DFT-HSE06 predicts that the (110) surface of Co5InAl4 in P4/mmm (4.0 Å film) (remark: doubtful) has a vacuum work function of 4.36 eV.

DFT-HSE06 predicts that La5Tl3 in #15 has a DOS within ~0.4 eV of EF of 0.747 states/eV per atom.

r2SCAN+SOC predicts that neutral H_{i} in SrPd2Ga in #194 (32-atom supercell) has a DOS within ~0.4 eV of EF of 0.409 states/eV per atom.

DFT-PBEsol predicts that a thin film exposing the (10-10) face of La6GaSn2 (around 7 Å in thickness, indices relative to the ordered structure's axes, outermost La exchanged for Ce) has a vacuum work function of 3.02 eV.